DFT results

NaMnCrF6 [No. 150] / r2SCAN+U (remark: the magnetic order is undecided) / maximum atomic magnetic moment μ_max 4.25 μB / saturation magnetization 0.60 T / energy gain of the FM state over the most stable alternative spin configuration -1 meV per magnetic atom; vs experiment: NaMnCrF6 (phase not stated): saturation moment per atom 0.67 μB (4.2 K)